DFT results

Crystal & Space group & Case & Functional & Remark & Result & measured \\
\hline
Al3P2As & P-4m2 & - & DFT-r2SCAN & - & CBM effective mass 0.31 m0 & - \\
HfLi3CuZn & R3m, No. 160 & - & HSE03+SOC & - & cell volume per atom 14.9 Å^3/atom & - \\
NaSbSSe & R3m, No. 160 & - & DFT-PBEsol & doubtful & direction-averaged optical dielectric constant 11.00; mean long-wavelength refractive index 3.316 & - \\
wurtzite zinc selenide & P6_3mc, No. 186 & - & DD-r2SCANH & - & computed bandgap energy 2.89 eV & band gap 2.83 eV (wurtzite, 300 K) \\
La4SnSe2S & I4/mmm & - & DFT-r2SCAN & - & density ρ 6.040 g/cm3; mean distance to the closest neighbouring atom 3.050 Å; length of lattice vector a 6.203 Å; c lattice constant 12.35 Å; average nearest-neighbor distance around Se (CN = 6) 3.098 Å; average nearest-neighbor distance around S (CN = 6) 3.062 Å & - \\
Ba2ScRuO6 & Fm-3m, No. 225 & - & rMS-RPBEl & not the ground state & enthalpy of formation -2.35 eV/atom & - \\
LiZrIrSn & F-43m, No. 216 & - & DFT-HSE06 & - & K_0 156 GPa & - \\
Ti6Al2C & P4/mmm & - & optPBE-vdW & - & enthalpy of formation -0.46 eV/atom & - \\
YTi2N3 & P-3m1, No. 164 & - & vdW-DF2 & - & D(E) averaged from about 0.2 eV below to about 0.2 eV above E_F 0.386 states/eV per atom; Hill-averaged shear modulus G_H 131.6 GPa; Young's modulus E in the Hill approximation 323.5 GPa; elastic modulus C11 353.1 GPa; elastic modulus C12 100.0 GPa; elastic modulus C13 125.3 GPa & - \\
TiV4W & F-43m, No. 216 & ε_biax = -2% in the (001) plane & HSEsol & - & computed bandgap energy 0.00 eV & - \\
MoPt4 & I4/m, No. 87 & ε_biax = +0.5% in the (001) plane & mBEEF & - & cell volume per atom 14.7 Å^3/atom & - \\
Pt3TeS5 & Cm, No. 8 & - & vdW-DF-cx & - & cell volume per atom 19.4 Å^3/atom & - \\
Na2GeBr4 & Cmmm, No. 65 & at the lattice parameters of Na2SnBr4 & MS1 & - & computed bandgap energy 2.91 eV & - \\
TiNiSn (titanium nickel tin) & P6_3/mmc, No. 194 & - & DFT-r2SCAN & - & D(E) averaged from about 0.2 eV below to about 0.2 eV above E_F 0.886 states/eV per atom; direction-averaged ω_p 4.212 eV; in-plane Drude plasma frequency 2.674 eV; c-axis unscreened plasma energy 6.239 eV; directionally averaged resistivity–mean free path product 9.399 10⁻¹⁶ Ω m²; in-plane ρλ product 26.47 10⁻¹⁶ Ω m² & - \\
YMnF6 & Fm-3m, No. 225 & - & DFT-r2SCAN & - & density ρ 3.122 g/cm3; mean distance to the closest neighbouring atom 1.955 Å; length of lattice vector a 8.186 Å; average distance from the Mn site to its 6 nearest neighbors 1.924 Å & - \\
RuRhAl2 & P4/mmm & - & DFT-r2SCAN & - & computed bandgap energy 0.00 eV & - \\